Calculated properties

GaSb, zinc in an interstitial position, uncharged by PBEsol (partly with r2SCAN force constants) + T-matrix and Boltzmann transport (remark: the same calculation in r2SCAN missed its lab check; from a small supercell, whose images affect the defect strongly; the host's gap nearly or wholly closes in this functional) → kL (300 K, defect conc. 1e17 cm⁻³) 29.9 W m⁻¹ K⁻¹, κL at 300 K with 1 × 10¹⁸ defects/cm³ 29.1 W m⁻¹ K⁻¹, lattice thermal conductivity at 300 K for a defect concentration of 1 × 10¹⁹ cm⁻³ 24.5 W m⁻¹ K⁻¹, lattice thermal conductivity at 300 K for a defect concentration of 1 × 10²⁰ cm⁻³ 14.8 W m⁻¹ K⁻¹, 300 K lattice thermal conductivity at a defect density of 1E21 cm-3 6.77 W m⁻¹ K⁻¹
TiN(111)/orthorhombic Hf0.5Zr0.5O2/TiN(111) stack, N atom (bonded to 6 Ti at 2.13 to 2.17 Å; 3.0 Å from the defect's centre; 3.5 Å into the electrode from the electrode's outer plane that the polarization points towards) at O on N's site (3.5 Å into the electrode from the electrode's outer plane that the polarization points towards) in a stack by r2SCAN ΔSCF (remark: atoms' shifts narrowly missed their lab check; one small model of the interface; the stack's own moments are left out) → N 1s BE (vs. EF, calibrated to one measured line) 397.12 eV, N 1s binding energy shift with respect to the average peak position within the electrode without the defect 0.06 eV
an O vacancy with added H near the interface of amorphous HfO2 on amorphous SiO2, 2.0 Å into the amorphous HfO2 from interface 1 by HSE (remark: one site in one model) → net spin moment, q = -1 0.00 μB, H–Hf bond length, the shortest bond of the H atom, in charge state -1 1.815 angstrom, IAO-based partial atomic charge on H at total charge -1 -0.21 e
clean Ti(0001), ordered monolayer of the phosphonic acid C18H39O3P (R-PO(OH)2 → RPO3H* + ½ H2, R = octadecyl), surface density 4.49 molecules per nm², 1 in each cell by r2SCAN+rVV10 on rev-vdW-DF2 geometries (remark: this kind of calculation missed its lab check; r2SCAN+rVV10's magnetism here may be an artefact; such changes were mostly too negative; without spin, though the layer may be magnetic) → work-function modification Δϕ due to the coating -2.36 eV